Calculated properties

Compound & Symmetry & Case & Functional & Remark & Result \\
\hline
HfO2 & Pca21 & Mg on Hf's site next to Ti on Hf's site, in its lowest form at each charge & DD-r²SCAN & the pair may not be bound; the supercell may bias an open shell's anisotropy; not checked against measurements & lowest principal value of the elastic dipole tensor for q = -3, E_F = E_VBM (positive = expansive) -0.7 eV; median eigenvalue of P_ij for q = -3 and E_F = E_v (positive = lattice expansion) 7.4 eV; largest eigenvalue of the defect force-dipole tensor at charge -3, with the Fermi level at the valence band edge (positive when the defect expands the lattice) 9.2 eV \\
alpha-Al2O3 & R-3c & Ga on Al's site next to a vacancy of O, in its lowest form at each charge & HSE06 hybrid DFT & the supercell may bias an open shell's anisotropy; not checked against measurements & lowest principal value of the elastic dipole tensor for q = -1, E_F = E_VBM (positive = expansive) 4.5 eV; median eigenvalue of P_ij for q = -1 and E_F = E_v (positive = lattice expansion) 7.3 eV; largest eigenvalue of the defect force-dipole tensor at charge -1, with the Fermi level at the valence band edge (positive when the defect expands the lattice) 18.4 eV \\
monoclinic zirconia & P2₁/c & (N(O)–N(O)) defect complex, lowest formation energy configuration for each q & HSE06 hybrid DFT & not checked against measurements & lowest principal value of the elastic dipole tensor for q = +4, E_F = E_VBM (positive = expansive) 4.4 eV; median eigenvalue of P_ij for q = +4 and E_F = E_v (positive = lattice expansion) 16.4 eV; largest eigenvalue of the defect force-dipole tensor at charge +4, with the Fermi level at the valence band edge (positive when the defect expands the lattice) 19.7 eV \\